{"compound": "In2Ga2P3As", "space_group": "P1", "method": "hybrid DFT (HSE06)", "calculated widest gap near the Fermi level [eV]": 1.241, "calculated gap between filled and empty levels [eV]": 1.241}
{"compound": "LaPd5Ag2", "space_group": "I4/mmm", "system": "(100) surface, 4.2 Å film", "method": "DFT-PBEsol", "density of states within about 0.2 eV of the Fermi level [states/eV per atom]": 0.469}
{"compound": "Hf₂TaC₂N(112̄0) surface", "space_group": "#156", "system": "9.6 Å film", "method": "LDA (VWN)", "density of states within about 0.2 eV of the Fermi level [states/eV per atom]": 0.352}
{"compound": "Hf₃Cu(110) surface", "space_group": "#123", "system": "6.6 Å film", "method": "MS-PBEl", "work function [eV]": 3.8}
{"compound": "KYGeS4", "space_group": "P21", "system": "P substituting for S (site 3 of 4), 1 in 16", "method": "DFT-PBEsol", "net spin moment of the cell [μB]": 1, "largest spin moment on one atom [μB]": 0.309}
{"compound": "Sr₃TiFe₂O₉", "space_group": "#164", "system": "neutral Sr vacancy (VSr) (site 1 of 2), 45-atom cell, from the pure elements", "method": "optB88-vdW", "remark": "doubtful: it includes the strain energy of another functional's geometry", "formation energy [eV]": 8.8}
{"compound": "KInTe₂(100) surface", "space_group": "#140", "system": "4.3 Å film", "method": "HISS+SOC", "calculated band gap [eV]": 3.0}
{"compound": "Sr₃Mg₃CdLa", "space_group": "#107", "method": "DFT (r2SCAN)", "volume [Å³/atom]": 34}
{"compound": "rhombohedral LaAlO3", "space_group": "R-3c", "system": "Mo substituting for Al, 1 in 8", "method": "PBEsol+DMFT", "largest lasting moment of a d shell in the paramagnet [μB]": 2.628, "largest instantaneous moment of a d shell [μB]": 2.829}
{"compound": "Zr₅CN₄", "space_group": "#71", "system": "neutral Zr vacancy (VZr) (site 3 of 3), 30-atom cell", "method": "hybrid DFT (HSE06)", "density of states within about 0.4 eV of the Fermi level [states/eV per atom]": 0.215}
{"compound": "CoPt₂", "space_group": "#141", "method": "DFT-PBEsol", "volume [Å³/atom]": 14}
{"compound": "Fr₂Tl₃I₅(010) surface", "space_group": "#12", "system": "10.1 Å film", "method": "DFT (r2SCAN)", "calculated smallest direct gap [eV]": 3.353}
{"compound": "NiAs-type ScTe", "space_group": "P63/mmc", "system": "V substituting for Sc, 1 in 24", "method": "hybrid DFT (HSE06)", "net spin moment of the cell [μB]": 2.218, "largest spin moment on one atom [μB]": 2.707}
{"compound": "Hf4NiSi", "space_group": "P4/mcc", "method": "hybrid DFT (HSE06)", "density of states within about 0.4 eV of the Fermi level [states/eV per atom]": 0.677}
{"compound": "FrCuO(100) surface", "space_group": "#63", "system": "15.2 Å film", "method": "MS0", "calculated band gap [eV]": 1.0}
{"compound": "CaIr₂O₆", "space_group": "#162", "method": "hybrid DFT (HSE06)", "density of states within about 0.2 eV of the Fermi level [states/eV per atom]": 0.304, "spin polarisation near the Fermi level [%]": -100, "largest spin moment on one atom [μB]": 0.931}
{"compound": "Ca₅Ge₃O", "space_group": "#69", "system": "Ga on the Ge site (GaGe) (site 3 of 3), 1 in 12", "method": "DFT (LDA)", "density of states within about 0.4 eV of the Fermi level [states/eV per atom]": 0.536}
{"compound": "Mg₂Cd₃Se₂Te₃(010) surface", "space_group": "#44", "system": "6.7 Å film", "method": "DFT (r2SCAN)", "ionization potential [eV]": 5.7}
{"compound": "Ba₄GeBr₄(010) surface", "space_group": "#12", "system": "9.5 Å film", "method": "hybrid DFT (HSE06)", "calculated smallest direct gap [eV]": 0.817}
{"compound": "AsSeCl", "space_group": "#186", "system": "nanosheet, 1 layer", "method": "r²SCAN+D4", "formation energy [eV/atom]": -0.4}
{"compound": "V₂Pd₃(110) surface", "space_group": "#139", "system": "3.8 Å film", "method": "MACE-MPA-0 (machine-learned potential)", "surface energy [J/m2]": 1.9}
{"compound": "Sc5S2", "space_group": "C2/c", "method": "SevenNet-0 (machine-learned potential)", "volume [Å³/atom]": 20}
{"compound": "lithium hexachloroiridate(IV) (Li₂IrCl₆)", "space_group": "#148", "system": "nanosheet, 2 layers", "method": "vdW-DF", "remark": "doubtful: the smearing may have much effect on the result", "spin polarisation near the Fermi level [%]": -36.66, "largest spin moment on one atom [μB]": 0.383}
{"compound": "SrPtZn", "space_group": "#62", "method": "DFT (r2SCAN)", "volume [Å³/atom]": 22}
{"compound": "TaRuPt₂", "space_group": "#123", "system": "neutral Pt-on-Ru antisite (PtRu), 32-atom cell", "method": "DFT (r2SCAN)", "mean outward shift of the defect site's first shell of neighbours [Å]": 0.026, "largest shift of a host atom [Å]": 0.049}
{"compound": "HfTi₂Te₂Se₄", "space_group": "#15", "method": "MACE-MPA-0 (machine-learned potential)", "remark": "doubtful: it includes the strain energy of another functional's geometry", "formation energy [eV/atom]": -1.1}
{"compound": "MgZr₄Rh₅", "space_group": "#123", "method": "DFT-PBEsol", "density of states within about 0.2 eV of the Fermi level [states/eV per atom]": 0.829}
{"compound": "SrB2PbO6", "space_group": "R-3", "system": "neutral O vacancy, 40-atom cell, from the pure elements", "method": "DFT-PBEsol", "formation energy [eV]": 3.1}
{"compound": "CsRbLa₂O₄(112̄0) surface", "space_group": "#187", "system": "5.6 Å film", "method": "hybrid DFT (HSE06)", "mean distance to the nearest neighbour [Å]": 2.414, "distance between the film's outermost nuclei [Å]": 5.369, "shortest distance between two atoms [Å]": 2.263}
{"compound": "Sc₃Ir₂Ga₄", "system": "(001) surface slab, about 14 Å thick (on the ordered crystal's own axes)", "method": "hybrid DFT (HSE06)", "work function [eV]": 4.2}
{"compound": "LiNi2Si", "space_group": "Fm-3m", "system": "(110) surface, 5.8 Å film", "method": "hybrid DFT (HSE06)", "density of states within about 0.2 eV of the Fermi level [states/eV per atom]": 0.358}
{"compound": "BaTiBi₃", "space_group": "#194", "method": "DFT (r2SCAN)", "volume [Å³/atom]": 32}